Simulation summary

Calculations on the (110) facet of Ti<sub>3</sub>MoRh in I4mm with DFT (r2SCAN) yield an E<sub>vac</sub> − E<sub>F</sub> of 4.36 eV.
Calculations on the (110) surface of Fe3Co in P4/mmm with DFT (r2SCAN) yield an E<sub>vac</sub> − E<sub>F</sub> of 4.91 eV.
Calculations on the (013) facet of ThRuSi<sub>2</sub> in P2<sub>1</sub>/m with DFT (r2SCAN) yield an E<sub>vac</sub> − E<sub>F</sub> of 3.81 eV.
Calculations on the (102) facet of MnFeSi<sub>2</sub> in P2<sub>1</sub> with DFT (r2SCAN) yield an E<sub>vac</sub> − E<sub>F</sub> of 4.45 eV.
Calculations on the (001) facet of Y<sub>2</sub>Ir<sub>2</sub>Ge in Immm with DFT (r2SCAN) yield an E<sub>vac</sub> − E<sub>F</sub> of 2.38 eV.
With r²SCAN+rVV10, we obtain for the (10-1) facet of CaAs<sub>2</sub>P in P-1 an E<sub>vac</sub> − E<sub>F</sub> of 4.86 eV.
Calculations on the (110) surface of Ti4As3 in I-43d with DFT (r2SCAN) yield an E<sub>vac</sub> − E<sub>F</sub> of 3.25 eV.
Calculations on the (211) surface of Th2Cu2Sn in P4/mbm with r²SCAN+rVV10 yield an E<sub>vac</sub> − E<sub>F</sub> of 3.55 eV.
Calculations on the (201) facet of V<sub>4</sub>C<sub>3</sub> in Cmmm with DFT (r2SCAN) yield an E<sub>vac</sub> − E<sub>F</sub> of 4.25 eV.
With DFT (r2SCAN), we obtain for the (131) facet of Mn<sub>2</sub>Fe<sub>3</sub>Al in Cmmm an E<sub>vac</sub> − E<sub>F</sub> of 4.65 eV.
Calculations on the (112) facet of Fe<sub>3</sub>Ir<sub>8</sub> in C2/m with DFT (r2SCAN) yield an E<sub>vac</sub> − E<sub>F</sub> of 5.02 eV.
With DFT (r2SCAN), we obtain for the (105) surface of Fe8Pt in I4/mmm an E<sub>vac</sub> − E<sub>F</sub> of 4.34 eV.
With DFT (r2SCAN), we obtain for the (001) facet of HfMoSi in Pnma an E<sub>vac</sub> − E<sub>F</sub> of 4.30 eV.
With DFT (r2SCAN), we obtain for the (01-15) surface of Al2Zr5N3 in R-3m an E<sub>vac</sub> − E<sub>F</sub> of 3.60 eV.
Calculations on the (101) facet of Ti<sub>5</sub>NbC<sub>5</sub> in C2/m with DFT (r2SCAN) yield an E<sub>vac</sub> − E<sub>F</sub> of 3.92 eV.
Calculations on the (11-20) facet of MnTi<sub>3</sub>Se<sub>6</sub> in R-3 with DFT (r2SCAN) yield an E<sub>vac</sub> − E<sub>F</sub> of 5.09 eV.